Simulation summary

compound  case  theory  remark  segregation energy from a substitutional site in bulk Mo (negative if bound) [eV]
Ta at the bcc Mo Σ5 (310)[001] symmetric tilt GB  Mo-site substitution at the loosest site, GB area per solute 0.78 nm²  DFT (r2SCAN)  this method missed its lab check  0.03